DFT results

According to r2SCAN+rVV10 with HSE06 band edges, the Ba$_2$HfS$_4$(101)/monoclinic ZrO$_2$(110) interface has an E$_v$(Ba$_2$HfS$_4$) - E$_v$(ZrO$_2$) of 1.96 eV and an E$_c$(Ba$_2$HfS$_4$) - E$_c$(ZrO$_2$) of -1.62 eV.
According to r2SCAN+rVV10 with HSE06 band edges, the SnO$_2$(100)/Cu$_3$NbSe$_4$(110) interface has an E$_v$(SnO$_2$) - E$_v$(Cu$_3$NbSe$_4$) of -2.63 eV and an E$_c$(SnO$_2$) - E$_c$(Cu$_3$NbSe$_4$) of -1.93 eV.